DFT results

Task: estimate the MACE-MPA-0 (machine-learned potential) result for PtNiAl$_{3}$ in P3m1.
Answer: energy of mixing from Al3Ni2 and Al3Pt2 in the P-3m1 structure 11.96 meV/atom